BaGdB12 (P4/mmm)
functional: r2SCAN
zz component of the Gd electric-field-gradient tensor in its principal axis system: 0.54 ×10²¹ V/m²
EFG asymmetry parameter η at the Gd site: 0.99
modulus of the gadolinium nuclear quadrupole coupling e²Qq/h: 16.4 MHz
max. NQR freq. (Gd): 9.46 MHz

KNiInF6 (P-31c)
functional: r2SCAN+U
zz component of the F electric-field-gradient tensor in its principal axis system: -6.88 ×10²¹ V/m²
EFG asymmetry parameter η at the F site: 0.84

Sn2AsTe (R-3m)
functional: r2SCAN+rVV10
zz component of the Te electric-field-gradient tensor in its principal axis system: 8.82 ×10²¹ V/m²
EFG asymmetry parameter η at the Te site: 0.00

Ca3CoAl4O10 (Pca21)
functional: r2SCAN+U
zz component of the Co electric-field-gradient tensor in its principal axis system: -3.05 ×10²¹ V/m²
EFG asymmetry parameter η at the Co site: 0.41
modulus of the cobalt nuclear quadrupole coupling e²Qq/h: 31.0 MHz
max. NQR freq. (Co): 6.52 MHz

ZnH2Cl2 (P42/mmc)
functional: r2SCAN+rVV10
zz component of the Zn electric-field-gradient tensor in its principal axis system: 0.59 ×10²¹ V/m²
EFG asymmetry parameter η at the Zn site: 0.00
modulus of the zinc nuclear quadrupole coupling e²Qq/h: 1.73 MHz
max. NQR freq. (Zn): 0.518 MHz
zz component of the H electric-field-gradient tensor in its principal axis system: 3.23 ×10²¹ V/m²
EFG asymmetry parameter η at the H site: 0.00

Rb2YGaBr6 (P21/c)
functional: r2SCAN+rVV10
zz component of the Ga electric-field-gradient tensor in its principal axis system: 0.73 ×10²¹ V/m²
EFG asymmetry parameter η at the Ga site: 0.32
modulus of the gallium nuclear quadrupole coupling e²Qq/h: 3.02 MHz
max. NQR freq. (Ga): 1.54 MHz

Rb2MgGeBr6 (Fm-3m)
functional: r2SCAN+rVV10
zz component of the Rb electric-field-gradient tensor in its principal axis system: 0.00 ×10²¹ V/m²
zz component of the Mg electric-field-gradient tensor in its principal axis system: 0.00 ×10²¹ V/m²
zz component of the Ge electric-field-gradient tensor in its principal axis system: 0.00 ×10²¹ V/m²
zz component of the Br electric-field-gradient tensor in its principal axis system: 22.8 ×10²¹ V/m²
EFG asymmetry parameter η at the Br site: 0.00
modulus of the bromine nuclear quadrupole coupling e²Qq/h: 170 MHz

Sc3TiAl8 (R3m)
functional: r2SCAN
zz component of the Ti electric-field-gradient tensor in its principal axis system: -0.09 ×10²¹ V/m²
EFG asymmetry parameter η at the Ti site: 0.00
modulus of the titanium nuclear quadrupole coupling e²Qq/h: 0.510 MHz
max. NQR freq. (Ti): 0.109 MHz

Fr2SeCl6 (Fm-3m)
functional: r2SCAN+rVV10
zz component of the Fr electric-field-gradient tensor in its principal axis system: 0.00 ×10²¹ V/m²
zz component of the Se electric-field-gradient tensor in its principal axis system: 0.00 ×10²¹ V/m²
zz component of the Cl electric-field-gradient tensor in its principal axis system: 21.6 ×10²¹ V/m²
EFG asymmetry parameter η at the Cl site: 0.00
modulus of the chlorine nuclear quadrupole coupling e²Qq/h: 42.7 MHz
max. NQR freq. (Cl): 21.3 MHz

NbMoO4 (Cmmm)
functional: r2SCAN+U
zz component of the Nb electric-field-gradient tensor in its principal axis system: -12.8 ×10²¹ V/m²
EFG asymmetry parameter η at the Nb site: 0.65
modulus of the niobium nuclear quadrupole coupling e²Qq/h: 98.8 MHz
max. NQR freq. (Nb): 15.9 MHz
zz component of the Mo electric-field-gradient tensor in its principal axis system: 4.59 ×10²¹ V/m²
EFG asymmetry parameter η at the Mo site: 0.03

TeSe2 (R-3m)
functional: r2SCAN+rVV10
zz component of the Te electric-field-gradient tensor in its principal axis system: 3.21 ×10²¹ V/m²
EFG asymmetry parameter η at the Te site: 0.00
zz component of the Se electric-field-gradient tensor in its principal axis system: 2.33 ×10²¹ V/m²
EFG asymmetry parameter η at the Se site: 0.00

Ni15Cu4Ga (P4/mmm)
functional: r2SCAN
zz component of the Ga electric-field-gradient tensor in its principal axis system: -0.44 ×10²¹ V/m²
EFG asymmetry parameter η at the Ga site: 0.00
modulus of the gallium nuclear quadrupole coupling e²Qq/h: 1.83 MHz
max. NQR freq. (Ga): 0.915 MHz

Zn2Ga3Al2 (Immm)
functional: r2SCAN
zz component of the Zn electric-field-gradient tensor in its principal axis system: -3.26 ×10²¹ V/m²
EFG asymmetry parameter η at the Zn site: 0.11
modulus of the zinc nuclear quadrupole coupling e²Qq/h: 9.63 MHz
max. NQR freq. (Zn): 2.88 MHz
zz component of the Al electric-field-gradient tensor in its principal axis system: 0.40 ×10²¹ V/m²
EFG asymmetry parameter η at the Al site: 0.32

BaAgInBi2 (I-4m2)
functional: r2SCAN+rVV10
zz component of the Ba electric-field-gradient tensor in its principal axis system: 2.24 ×10²¹ V/m²
EFG asymmetry parameter η at the Ba site: 0.00
modulus of the barium nuclear quadrupole coupling e²Qq/h: 12.8 MHz
max. NQR freq. (Ba): 6.38 MHz
zz component of the Ag electric-field-gradient tensor in its principal axis system: -2.17 ×10²¹ V/m²
EFG asymmetry parameter η at the Ag site: 0.00

Na4FePtO6 (C2)
functional: r2SCAN+U
zz component of the Fe electric-field-gradient tensor in its principal axis system: 2.15 ×10²¹ V/m²
EFG asymmetry parameter η at the Fe site: 0.04

MgPd2Sn (P4/mmm)
functional: r2SCAN
zz component of the Mg electric-field-gradient tensor in its principal axis system: -0.88 ×10²¹ V/m²
EFG asymmetry parameter η at the Mg site: 0.00
modulus of the magnesium nuclear quadrupole coupling e²Qq/h: 4.23 MHz
max. NQR freq. (Mg): 1.27 MHz
zz component of the Pd electric-field-gradient tensor in its principal axis system: 2.95 ×10²¹ V/m²
EFG asymmetry parameter η at the Pd site: 0.40

CsPu3O9 (P-1)
functional: r2SCAN+U
zz component of the Cs electric-field-gradient tensor in its principal axis system: 9.17 ×10²¹ V/m²
EFG asymmetry parameter η at the Cs site: 0.20
modulus of the cesium nuclear quadrupole coupling e²Qq/h: 0.761 MHz
max. NQR freq. (Cs): 0.162 MHz

Pt2AgGa2 (P4/mbm)
functional: r2SCAN
zz component of the Ag electric-field-gradient tensor in its principal axis system: 8.14 ×10²¹ V/m²
EFG asymmetry parameter η at the Ag site: 0.00
zz component of the Ga electric-field-gradient tensor in its principal axis system: -6.60 ×10²¹ V/m²
EFG asymmetry parameter η at the Ga site: 0.63
modulus of the gallium nuclear quadrupole coupling e²Qq/h: 27.3 MHz
max. NQR freq. (Ga): 14.5 MHz

K2Cu3FeF12 (P1)
functional: r2SCAN+U
zz component of the Fe electric-field-gradient tensor in its principal axis system: -4.85 ×10²¹ V/m²
EFG asymmetry parameter η at the Fe site: 0.69

Fr2MgF4 (I4/mmm)
functional: r2SCAN
zz component of the Fr electric-field-gradient tensor in its principal axis system: 11.2 ×10²¹ V/m²
EFG asymmetry parameter η at the Fr site: 0.00
zz component of the Mg electric-field-gradient tensor in its principal axis system: -2.14 ×10²¹ V/m²
EFG asymmetry parameter η at the Mg site: 0.00
modulus of the magnesium nuclear quadrupole coupling e²Qq/h: 10.3 MHz
max. NQR freq. (Mg): 3.09 MHz

holmium vanadate (I41/amd)
functional: r2SCAN
zz component of the V electric-field-gradient tensor in its principal axis system: -4.12 ×10²¹ V/m²
EFG asymmetry parameter η at the V site: 0.00
modulus of the vanadium nuclear quadrupole coupling e²Qq/h: 5.17 MHz
max. NQR freq. (V): 1.11 MHz
zz component of the O electric-field-gradient tensor in its principal axis system: 1.93 ×10²¹ V/m²
EFG asymmetry parameter η at the O site: 0.74

BaMgIn2Al (I-4m2)
functional: r2SCAN
zz component of the Al electric-field-gradient tensor in its principal axis system: -0.96 ×10²¹ V/m²
EFG asymmetry parameter η at the Al site: 0.00
modulus of the aluminum nuclear quadrupole coupling e²Qq/h: 3.41 MHz
max. NQR freq. (Al): 1.02 MHz

C6H12ClNO3 (P21)
functional: r2SCAN+rVV10
zz component of the N electric-field-gradient tensor in its principal axis system: 2.67 ×10²¹ V/m²
EFG asymmetry parameter η at the N site: 0.12
modulus of the nitrogen nuclear quadrupole coupling e²Qq/h: 1.32 MHz
max. NQR freq. (N): 1.03 MHz
zz component of the Cl electric-field-gradient tensor in its principal axis system: -2.65 ×10²¹ V/m²
EFG asymmetry parameter η at the Cl site: 0.82

K2WBr4Cl2 (C2/m)
functional: r2SCAN+U+rVV10
zz component of the Br electric-field-gradient tensor in its principal axis system: 25.7 ×10²¹ V/m²
EFG asymmetry parameter η at the Br site: 0.08
modulus of the bromine nuclear quadrupole coupling e²Qq/h: 191 MHz
max. NQR freq. (Br): 95.8 MHz
zz component of the Cl electric-field-gradient tensor in its principal axis system: 10.9 ×10²¹ V/m²
EFG asymmetry parameter η at the Cl site: 0.51

Ca3LaGa4 (P4/mmm)
functional: r2SCAN
zz component of the La electric-field-gradient tensor in its principal axis system: -4.07 ×10²¹ V/m²
EFG asymmetry parameter η at the La site: 0.00
modulus of the lanthanum nuclear quadrupole coupling e²Qq/h: 20.3 MHz
max. NQR freq. (La): 4.34 MHz
zz component of the Ga electric-field-gradient tensor in its principal axis system: 0.99 ×10²¹ V/m²
EFG asymmetry parameter η at the Ga site: 0.23

CuGa2AsSe2 (Cmc21)
functional: r2SCAN
zz component of the Cu electric-field-gradient tensor in its principal axis system: -3.72 ×10²¹ V/m²
EFG asymmetry parameter η at the Cu site: 0.86
modulus of the copper nuclear quadrupole coupling e²Qq/h: 19.8 MHz
max. NQR freq. (Cu): 11.0 MHz
zz component of the Ga electric-field-gradient tensor in its principal axis system: -8.40 ×10²¹ V/m²
EFG asymmetry parameter η at the Ga site: 0.12

C17H18O (P-1)
functional: r2SCAN+rVV10
zz component of the O electric-field-gradient tensor in its principal axis system: -18.1 ×10²¹ V/m²
EFG asymmetry parameter η at the O site: 0.31
modulus of the oxygen nuclear quadrupole coupling e²Qq/h: 11.2 MHz
max. NQR freq. (O): 3.31 MHz

KCaHfSbO6 (F-43m)
functional: r2SCAN
zz component of the K electric-field-gradient tensor in its principal axis system: 0.00 ×10²¹ V/m²
zz component of the Ca electric-field-gradient tensor in its principal axis system: 0.00 ×10²¹ V/m²
zz component of the Hf electric-field-gradient tensor in its principal axis system: 0.00 ×10²¹ V/m²
zz component of the Sb electric-field-gradient tensor in its principal axis system: 0.00 ×10²¹ V/m²
zz component of the O electric-field-gradient tensor in its principal axis system: 7.23 ×10²¹ V/m²
EFG asymmetry parameter η at the O site: 0.66

ScHf5Zn6 (Immm)
functional: r2SCAN
zz component of the Sc electric-field-gradient tensor in its principal axis system: -0.40 ×10²¹ V/m²
EFG asymmetry parameter η at the Sc site: 0.57
modulus of the scandium nuclear quadrupole coupling e²Qq/h: 2.14 MHz
max. NQR freq. (Sc): 0.443 MHz

Cs3CeAc3Te8 (R-3m)
functional: r2SCAN+rVV10
zz component of the Cs electric-field-gradient tensor in its principal axis system: -6.94 ×10²¹ V/m²
EFG asymmetry parameter η at the Cs site: 0.19
modulus of the cesium nuclear quadrupole coupling e²Qq/h: 0.575 MHz
max. NQR freq. (Cs): 0.123 MHz
zz component of the Ce electric-field-gradient tensor in its principal axis system: 3.04 ×10²¹ V/m²
EFG asymmetry parameter η at the Ce site: 0.00

RaCa2As2 (P-3m1)
functional: r2SCAN+rVV10
zz component of the As electric-field-gradient tensor in its principal axis system: 1.48 ×10²¹ V/m²
EFG asymmetry parameter η at the As site: 0.00
modulus of the arsenic nuclear quadrupole coupling e²Qq/h: 11.1 MHz
max. NQR freq. (As): 5.55 MHz

CaLaNi2Ga4 (Amm2)
functional: r2SCAN
zz component of the Ca electric-field-gradient tensor in its principal axis system: -2.46 ×10²¹ V/m²
EFG asymmetry parameter η at the Ca site: 0.93
modulus of the calcium nuclear quadrupole coupling e²Qq/h: 2.43 MHz
max. NQR freq. (Ca): 0.472 MHz
zz component of the La electric-field-gradient tensor in its principal axis system: 12.3 ×10²¹ V/m²
EFG asymmetry parameter η at the La site: 0.80